Computed values

We ran HSE06 on B$_4$TaV(11$\bar{2}$0) [P6/mmm] (7.6 Å thick) and found that its work function Φ is 4.88 eV. We ran HSE06 on a (110) thin film of AlCo$_2$Si (ca. 8 Å thick, in the ordered crystal's own setting) (remark: doubtful: the cells may be in different spin or electronic states, so their differences needn't come from the stated change) and found that its work function Φ is 5.11 eV.